Simulation summary

Crystal; Case; Method; Result
(Sr, Ge)-codoped w-AlN with Sr on 25% and Ge on 25% of cation sites; 0 GPa, Al24Sr12Ge12N48 quasirandom supercell, single configuration; r2SCAN+rVV10; "mean Born effective charge of Al (perpendicular to c) 2.64 e; mean Born effective charge of Al (along c) 2.75 e; mean Born effective charge of Sr (perpendicular to c) 2.31 e; mean Born effective charge of Sr (along c) 2.37 e; mean Born effective charge of Ge (perpendicular to c) 3.13 e; mean Born effective charge of Ge (along c) 3.08 e"
polar Pca2₁ Hf0.5Zr0.5O2 with cation-site Al and anion-site H fractions of 6.25% and 3.12% respectively; 0 GPa, Hf15Zr15Al2O62H2 quasirandom supercell, single configuration; r2SCAN+rVV10; "mean Born effective charge of Al 3.39 e; mean Born effective charge of Hf 5.18 e; mean Born effective charge of Zr 5.29 e; mean Born effective charge of O -2.61 e; mean Born effective charge of H -0.92 e"